Simulation summary

| Crystal | System | Functional | E(ε) − E(0) [meV atom⁻¹] | Mean in-plane stress σ_∥ (positive = tensile) [GPa] |
|---|---|---|---|---|
| CuAu-ordered CuInSe2 | -3% (001) biaxial strain | rSCAN | 9.513 | -2.146 |